First-principles data

| Compound | Symmetry | System | Functional | Remark | Result |
|---|---|---|---|---|---|
| ZnCdMg2O4 | P3m1, no. 156 | - | LDA | - | elastic constant C13 98.64 GPa; elastic constant C33 193.6 GPa; elastic constant C44 30.59 GPa |
| Al3P2As | I-4m2, no. 119 | - | PBEsol | - | elastic constant C13 62.20 GPa; elastic constant C33 120.4 GPa; elastic constant C44 56.62 GPa; Poisson's ratio (Hill average) 0.274; Vickers hardness (empirical estimate) 6.581 GPa; longitudinal speed of sound in a polycrystal 7.024 km/s |
| Bi2Al4AsSb | P-42m, no. 111 | - | LDA | - | elastic constant C13 40.29 GPa; elastic constant C33 84.51 GPa; elastic constant C44 39.52 GPa; Poisson's ratio (Hill average) 0.261; longitudinal speed of sound in a polycrystal 4.244 km/s; transverse speed of sound in a polycrystal 2.414 km/s |
| Ga3P2Sb | P3m1, no. 156 | on the lattice of In3P2Sb | LDA | doubtful | elastic constant C13 -2.22 GPa; elastic constant C33 67.49 GPa; elastic constant C44 27.54 GPa |
| TaAgS3 | R3c, no. 161 | - | PBE | - | elastic constant C13 46.75 GPa; elastic constant C33 87.06 GPa; elastic constant C44 12.42 GPa; Poisson's ratio (Hill average) 0.377; longitudinal speed of sound in a polycrystal 3.868 km/s; transverse speed of sound in a polycrystal 1.716 km/s |
| KTlI2 | P-3m1 | - | r2SCAN | - | elastic constant C13 11.26 GPa; elastic constant C33 22.82 GPa; elastic constant C44 10.41 GPa; Poisson's ratio (Hill average) 0.319; longitudinal speed of sound in a polycrystal 2.170 km/s; transverse speed of sound in a polycrystal 1.120 km/s |
| InAuP2 | P-4m2 | - | PBE | - | elastic constant C13 47.46 GPa; elastic constant C33 52.78 GPa; elastic constant C44 17.93 GPa; Poisson's ratio (Hill average) 0.338; longitudinal speed of sound in a polycrystal 3.719 km/s; transverse speed of sound in a polycrystal 1.840 km/s |
| Al3PAsSb | P3m1, no. 156 | - | PBE+D3 | - | elastic constant C13 32.77 GPa; elastic constant C33 135.7 GPa; elastic constant C44 33.22 GPa; Poisson's ratio (Hill average) 0.256; Vickers hardness (empirical estimate) 5.756 GPa; longitudinal speed of sound in a polycrystal 5.749 km/s |
| PtSb | P6_3/mmc, no. 194 | on the lattice of PtBi | PBE | - | elastic constant C13 43.12 GPa; elastic constant C33 184.1 GPa; elastic constant C44 10.28 GPa; Poisson's ratio (Hill average) 0.365; longitudinal speed of sound in a polycrystal 3.025 km/s; transverse speed of sound in a polycrystal 1.395 km/s |
| TaTiC2 | P4/mmm, no. 123 | - | r2SCAN | - | elastic constant C13 123.5 GPa; elastic constant C33 673.5 GPa; elastic constant C44 211.6 GPa; Poisson's ratio (Hill average) 0.197; longitudinal speed of sound in a polycrystal 7.888 km/s; transverse speed of sound in a polycrystal 4.845 km/s |
| Sc2InAlO6 | R3 | - | PBE | - | elastic constant C13 107.0 GPa; elastic constant C33 256.6 GPa; elastic constant C44 74.72 GPa; Poisson's ratio (Hill average) 0.307; longitudinal speed of sound in a polycrystal 7.656 km/s; transverse speed of sound in a polycrystal 4.040 km/s |
| In4GaAlP6 | P3m1 | - | PBEsol | - | elastic constant C13 38.89 GPa; elastic constant C33 147.3 GPa; elastic constant C44 29.09 GPa; Poisson's ratio (Hill average) 0.288; Vickers hardness (empirical estimate) 5.339 GPa; longitudinal speed of sound in a polycrystal 5.228 km/s |